r2SCAN+rVV10 predicts that antipolar orthorhombic (Pbca) Hf0.75Zr0.25O2 with La on 6.25% of the cation sites and compensating vacancies on 1.56% of the O sites (stress-free, one quasi-random Hf23Zr7La2O63 cell) has an effective coordination number of O of 3.4 and a mean bond length of O of 2.140 Å.

r2SCAN+rVV10 predicts that monoclinic HfO2, space group P21/c, with Al on 12.5% and W on 6.25% of cation sites (σ = 0, single SQS configuration, Hf26Al4W2O64) has an effective coordination number of O of 3.1 and a mean bond length of O of 2.070 Å.

r2SCAN+rVV10 gives antipolar orthorhombic Pbca ZrO2 with cation fractions of 6.25% barium and 6.25% tungsten (σ = 0, single SQS configuration, Zr28Ba2W2O64) an effective coordination number of O of 3.2 and a mean bond length of O of 2.131 Å.

r2SCAN+rVV10 gives polar Pca2₁ Hf0.5Zr0.5O2 containing Pr on 6.25% of cation sites together with compensating O-site vacancies on 1.56% of O sites (σ = 0, single SQS configuration, Hf15Zr15Pr2O63) an effective coordination number of O of 3.3 and a mean bond length of O of 2.141 Å.

r2SCAN+rVV10 gives monoclinic ZrO2, space group P21/c, with Mg on 6.25% and Nb on 12.5% of cation sites (σ = 0, single SQS configuration, Zr26Nb4Mg2O64) an effective coordination number of O of 3.4 and a mean bond length of O of 2.123 Å.

r2SCAN+rVV10 predicts that vacancy-compensated Sc-doped zinc-blende Zn0.67Mg0.33O (Sc on 12.5% and vacancies on 6.25% of cation sites) (σ = 0, single SQS configuration, Zn23Mg16Sc6O48) has an effective coordination number of O of 3.7 and a mean bond length of O of 1.970 Å.

r2SCAN+rVV10 predicts that antipolar orthorhombic Pbca HfO2 with cation fractions of 9.38% aluminum and 9.38% phosphorus (σ = 0, single SQS configuration, Hf26Al3P3O64) has an effective coordination number of O of 2.8 and a mean bond length of O of 1.993 Å.

r2SCAN+rVV10 gives layered hexagonal (held flat) Zn0.67Mg0.33O with In on 8.33% of the cation sites and compensating vacancies on 4.17% of the cation sites (stress-free, one quasi-random Zn26Mg16In4O48 cell) an effective coordination number of O of 4.5 and a mean bond length of O of 2.039 Å.

r2SCAN+rVV10 predicts that antipolar orthorhombic Pbca Hf0.5Zr0.5O2 with a zinc cation fraction of 3.12% and a compensating oxygen-vacancy concentration of 1.56% of O sites (polar-phase (111) in-plane lattice, ε∥ = 0%, this phase in its lowest-energy epitaxial orientation, single quasirandom Zr16Hf15ZnO63 supercell) has an effective coordination number of O of 3.4 and a mean bond length of O of 2.139 Å.

r2SCAN+rVV10 gives antipolar orthorhombic (Pbca) ZrO2 with Ge on 6.25% of the cation sites and Ti on 6.25% of the cation sites (stress-free, one quasi-random Zr28Ge2Ti2O64 cell) an effective coordination number of O of 3.3 and a mean bond length of O of 2.113 Å.

r2SCAN+rVV10 gives Sc/P co-doped tetragonal HfO2 (P42/nmc) with 3.12% Sc and 3.12% P on the cation sites (σ = 0, single SQS configuration, Hf30ScPO64) an effective coordination number of O of 3.2 and a mean bond length of O of 2.094 Å.

r2SCAN+rVV10 gives Ti-doped monoclinic Hf0.5Zr0.5O2 (P21/c) with 12.5% of cation sites substituted (polar-phase (111) in-plane lattice, ε∥ = -2%, this phase in its lowest-energy epitaxial orientation, single quasirandom Hf14Zr14Ti4O64 supercell) (remark: the monoclinic phase is strongly distorted) an effective coordination number of O of 3.2 and a mean bond length of O of 2.093 Å.

r2SCAN+rVV10 gives antipolar orthorhombic Pbca ZrO2 with cation fractions of 6.25% calcium and 6.25% molybdenum (σ = 0, single SQS configuration, Zr28Ca2Mo2O64) an effective coordination number of O of 3.3 and a mean bond length of O of 2.128 Å.

r2SCAN+rVV10 predicts that the polar Pca2₁ phase of Hf0.5Zr0.5O2 with 12.5 cat.% Ce (polar-phase (001) in-plane lattice, ε∥ = 0%, this phase in its lowest-energy epitaxial orientation, single quasirandom Hf14Zr14Ce4O64 supercell) has an effective coordination number of O of 3.4 and a mean bond length of O of 2.153 Å.

r2SCAN+rVV10 gives antipolar Pbca Hf0.5Zr0.5O2 co-doped with 6.25% Sc on the cation sublattice and 3.12% H on the anion sublattice (σ = 0, single SQS configuration, Hf15Zr15Sc2O62H2) an effective coordination number of O of 3.5, a mean bond length of O of 2.136 Å, an effective coordination number of H of 2.9 and a mean bond length of H of 2.181 Å.